Calculated properties

aqueous equilibrium [Ag(NH3)3]⁺ + NH3 ⇌ [Ag(NH3)4]⁺; LC-ωPBE-D3(BJ)/SMD//B3LYP-D4 with no outer waters (remark: the same calculation in ωB97M-V/SMD missed its lab check; the method's mean absolute error on like measurements is 8.8 log units); log10 K_assoc at T = 25 °C: -1.2